Calculated properties

Q: What does SG4 give for Ru3PtGeSi3 (P4mm)?
A: The density of electronic states g(E) within roughly 0.2 eV on either side of the Fermi level is 0.404 states/eV per atom.

Q: What does PBEsol give for tetragonal Hf₂Zr₃C₂N₃ (I4/mmm)?
A: The density of electronic states g(E) within roughly 0.2 eV on either side of the Fermi level is 0.249 states/eV per atom, the Voigt–Reuss–Hill shear modulus is 188.4 GPa, the isotropic Young's modulus in the Voigt–Reuss–Hill (VRH) scheme is 456.1 GPa, the C11 is 502.2 GPa, the C12 is 177.4 GPa and the C13 is 108.8 GPa.

Q: What does HSE12s+SOC give for the (0 1 0) facet of monoclinic Au₃GaSn (P2₁/m) (4.2 Å thick film)?
A: The density of electronic states g(E) within roughly 0.2 eV on either side of the Fermi level is 0.353 states/eV per atom.

Task: estimate the optB86b-vdW result for the (0 0 1) facet of orthorhombic Fe₅Co₆Ga (Immm) (17.9 Å thick film).
Answer: density of electronic states g(E) within roughly 0.2 eV on either side of the Fermi level 0.699 states/eV per atom, spin polarization around the Fermi energy -50.33 % and largest on-site spin moment 2.816 Bohr magnetons

Task: estimate the PBEsol result for the (1 1 0) facet of tetragonal CoPtCuAl₅ (P4mm) (8.0 Å thick film).
Answer: density of electronic states g(E) within roughly 0.2 eV on either side of the Fermi level 0.451 states/eV per atom and largest on-site spin moment 0.000 Bohr magnetons

Q: What does r2SCAN+SOC give for tetragonal ordered PdIn₀.₇₅Al₀.₂₅ (P4/mmm)?
A: The density of electronic states g(E) within roughly 0.2 eV on either side of the Fermi level is 0.310 states/eV per atom.

Q: What does r2SCAN give for the (100) surface of TmCo2Ge2 (I4/mmm) (3.9 Å film) (remark: doubtful: the cell isn't fully relaxed)?
A: The density of electronic states g(E) within roughly 0.2 eV on either side of the Fermi level is 1.068 states/eV per atom, the spin polarization around the Fermi energy is -51.66 % and the largest on-site spin moment is 1.480 Bohr magnetons.

Task: estimate the PBEsol result for the (3 1 1) facet of Pt (9.5 Å thick film).
Answer: density of electronic states g(E) within roughly 0.2 eV on either side of the Fermi level 1.798 states/eV per atom

Q: What does HSE06 give for the (0 0 1) facet of monoclinic Ni₃Ge₄ (C2/m) (9.3 Å thick film)?
A: The density of electronic states g(E) within roughly 0.2 eV on either side of the Fermi level is 0.378 states/eV per atom.

Q: What does BLYP give for trigonal Ba₂Ag₆In (P-3m1)?
A: The density of electronic states g(E) within roughly 0.2 eV on either side of the Fermi level is 0.441 states/eV per atom.

Q: What does MGGAC give for the (1 0 0) facet of tetragonal CaPdPtGe₂ (I-4m2) (6.4 Å thick film)?
A: The density of electronic states g(E) within roughly 0.2 eV on either side of the Fermi level is 0.394 states/eV per atom.

Task: estimate the HSE06 result for the (10-10) facet of hexagonal FeCoSi (P-62m) (5.1 Å thick film).
Answer: density of electronic states g(E) within roughly 0.2 eV on either side of the Fermi level 0.316 states/eV per atom, spin polarization around the Fermi energy -6.39 % and largest on-site spin moment 3.037 Bohr magnetons

Q: What does PBEsol give for the (1 1 0) facet of tetragonal Hf₂TaNi (P4/mmm) (11.0 Å thick film)?
A: The density of electronic states g(E) within roughly 0.2 eV on either side of the Fermi level is 0.966 states/eV per atom.

Q: What does r2SCAN+SOC give for the (101) surface of CaAu4Ag2 (I4/mmm) (12.8 Å film)?
A: The density of electronic states g(E) within roughly 0.2 eV on either side of the Fermi level is 0.303 states/eV per atom.

Task: estimate the HISS result for the (11-20) facet of hexagonal ZrAuGa (P-6m2) (6.5 Å thick film).
Answer: density of electronic states g(E) within roughly 0.2 eV on either side of the Fermi level 0.531 states/eV per atom

Task: estimate the PBEsol result for the (0 0 1) facet of monoclinic Y₂Ta₂C₃ (C2/m) (16.3 Å thick film).
Answer: density of electronic states g(E) within roughly 0.2 eV on either side of the Fermi level 0.502 states/eV per atom

Task: estimate the HSE06 result for the (1 1 0) facet of orthorhombic Nb₂Ni₂GeSi (Pmc2₁) (9.8 Å thick film).
Answer: density of electronic states g(E) within roughly 0.2 eV on either side of the Fermi level 0.435 states/eV per atom

Task: estimate the mBEEF result for the (11-20) surface of SrMgGa4 (P6/mmm) (9.1 Å film) (remark: doubtful).
Answer: density of electronic states g(E) within roughly 0.2 eV on either side of the Fermi level 0.439 states/eV per atom

Task: estimate the r2SCAN+rVV10 result for GaSb (I-4m2).
Answer: density of electronic states g(E) within roughly 0.2 eV on either side of the Fermi level 0.366 states/eV per atom and Fermi velocity averaged over the Fermi surface 12.63 10⁵ m/s

Task: estimate the r2SCAN result for a slab cut parallel to the (10-10) plane of CaZnPb (thickness: approx. 12 Å).
Answer: density of electronic states g(E) within roughly 0.2 eV on either side of the Fermi level 0.401 states/eV per atom

Task: estimate the HSE06 result for the (100) surface of LaGa3Al (I4mm) (4.5 Å film) (remark: doubtful).
Answer: density of electronic states g(E) within roughly 0.2 eV on either side of the Fermi level 0.612 states/eV per atom

Q: What does PBEsol give for the (0001) facet of trigonal Ir₂Pt (P-3m1) (13.4 Å thick film)?
A: The density of electronic states g(E) within roughly 0.2 eV on either side of the Fermi level is 1.428 states/eV per atom.

Q: What does r2SCAN give for tetragonal IrCu₃ (P4/nmm)?
A: The density of electronic states g(E) within roughly 0.2 eV on either side of the Fermi level is 0.390 states/eV per atom.

Q: What does r2SCAN+SOC give for the (10-10) surface of YAgAl (P-62m) (12.4 Å film)?
A: The density of electronic states g(E) within roughly 0.2 eV on either side of the Fermi level is 0.668 states/eV per atom.

Task: estimate the r2SCAN result for the (1 0 0) facet of tetragonal CaRhSb₂ (P4/nmm) (6.5 Å thick film) (remark: doubtful).
Answer: density of electronic states g(E) within roughly 0.2 eV on either side of the Fermi level 0.718 states/eV per atom

Q: What does HSE06 give for a slab cut parallel to the (110) plane of AgCu₃ (film thickness ~8 Å, {100}-oriented with respect to the parent cubic axes, In in place of the outermost Ag)?
A: The density of electronic states g(E) within roughly 0.2 eV on either side of the Fermi level is 0.294 states/eV per atom.

Q: What does PBEsol+SOC give for the (110) surface of GdPtSi (I41md) (4.3 Å film)?
A: The density of electronic states g(E) within roughly 0.2 eV on either side of the Fermi level is 1.642 states/eV per atom, the largest on-site spin moment is 6.709 Bohr magnetons and the magnitude of the largest atomic orbital magnetic moment is 0.247 Bohr magnetons.

Q: What does PBEsol give for monoclinic IrCu (C2/m)?
A: The density of electronic states g(E) within roughly 0.2 eV on either side of the Fermi level is 1.083 states/eV per atom, the Voigt–Reuss–Hill shear modulus is 95.96 GPa, the isotropic Young's modulus in the Voigt–Reuss–Hill (VRH) scheme is 255.8 GPa, the Hill-averaged Poisson ratio is 0.333, the longitudinal acoustic velocity (polycrystalline average) is 4.834 km s⁻¹ and the speed of sound (shear waves, polycrystal) is 2.418 km s⁻¹.

Task: estimate the PBEsol result for the (1 1 0) facet of tetragonal ScVAu₄ (P4/mmm) (9.7 Å thick film).
Answer: density of electronic states g(E) within roughly 0.2 eV on either side of the Fermi level 0.694 states/eV per atom and largest on-site spin moment 1.864 Bohr magnetons

Task: estimate the HISS result for the (1 1 0) facet of tetragonal VWSn (I4/mmm) (8.9 Å thick film).
Answer: density of electronic states g(E) within roughly 0.2 eV on either side of the Fermi level 0.346 states/eV per atom, spin polarization around the Fermi energy -35.08 % and largest on-site spin moment 2.128 Bohr magnetons

Task: estimate the LDA result for the (0 1 0) facet of monoclinic Y₅S₆ (C2/m) (11.5 Å thick film) (remark: doubtful: the average over energy may be far from the value at the Fermi level itself, and can even change the other way).
Answer: density of electronic states g(E) within roughly 0.2 eV on either side of the Fermi level 0.494 states/eV per atom

Task: estimate the PBEsol result for the (100) surface of V5Al3 (I4/mmm) (3.7 Å film).
Answer: density of electronic states g(E) within roughly 0.2 eV on either side of the Fermi level 1.206 states/eV per atom